First-principles data

At the PBEsol on r2SCAN+rVV10 geometries level, a slab model of the monoclinic ZrO₂ (111) surface (P21/c, free-standing, 6 cation layers) (bare) (remark: not checked against measurements) shows a specific surface energy (mean of both faces) of 1.28 J m⁻², a relative energy with the bulk monoclinic (P21/c) phase set to zero of 329.9 meV per cation and an absolute difference in E_vac between the top and bottom surfaces of 0.00 eV.
According to PBEsol on r2SCAN+rVV10 geometries, a free-standing (100) slab of polar orthorhombic (Pca21) HfO₂ with 3 cation layers (polar axis c, bare) (remark: not checked against measurements; it may have no barrier to the lower form; only metastable) has a specific surface energy (mean of both faces) of 2.33 J m⁻², a relative energy with the bulk monoclinic (P21/c) phase set to zero of 1284.4 meV per cation and an absolute difference in E_vac between the top and bottom surfaces of 0.00 eV.
According to LDA on r2SCAN+rVV10 geometries, a slab model of the monoclinic Hf₀.₅Zr₀.₅O₂ (1̄01) surface (P21/c, free-standing, 7 cation layers) (Hf and Zr in alternate planes, bare) (remark: not checked against measurements) has a specific surface energy (mean of both faces) of 1.57 J m⁻², a relative energy with the bulk monoclinic (P21/c) phase set to zero of 490.2 meV per cation and an absolute difference in E_vac between the top and bottom surfaces of 0.01 eV.
At the r2SCAN+rVV10 level, a free-standing (001) film of 6 cation layers cut from θ (C2/m) Al2O3 (indexed on a 11.8 × 2.9 × 5.6 Å cell, 2×1 cell, with 2 × (O replaced by 2 F) on each face per 34 Å² cell) (remark: not checked against measurements) shows a specific surface energy (mean of both faces, relative to the crystal and free HF and H2O at 0 K) of -0.64 J m⁻², an energy relative to the bulk α (corundum, R-3c) phase and free HF and H2O at 0 K of -36.6 meV per cation, an energy of the crystal that it was cut from relative to the bulk α (corundum, R-3c) phase of 76.9 meV per cation, a substitution energy per O replaced with 2 F, relative to the clean slab, with HF as reactant and H₂O as by-product (negative if exothermic) of -3.590 eV, an absolute difference in E_vac between the top and bottom surfaces of 0.00 eV and an ionisation energy minus that of the adsorbate-free film (taken from the bulk valence band edge, mean of both sides) of 2.00 eV.
According to PBEsol in Quantum ESPRESSO on r2SCAN+rVV10 geometries, a freestanding (001)-oriented rutile TiO₂ (P42/mnm) film 12 cation layers thick (bare) (remark: not checked against measurements) has a specific surface energy (mean of both faces) of 1.36 J m⁻².
At the r2SCAN on r2SCAN+rVV10 geometries level, a free-standing (10-10) film of 6 cation layers cut from wurtzite (P63mc) GaN (2×1 cell, with 2 NH3 taken up on each face per 33 Å² cell) (remark: not checked against measurements) shows a specific surface energy (mean of both faces, relative to the crystal and free NH3 at 0 K) of -0.05 J m⁻², an energy with respect to bulk wurtzite (P63mc) and gas-phase NH₃ at 0 K of -9.4 meV per cation and a total-energy change on adsorption per NH₃ added to the pristine slab (negative if stabilizing) of -1.991 eV.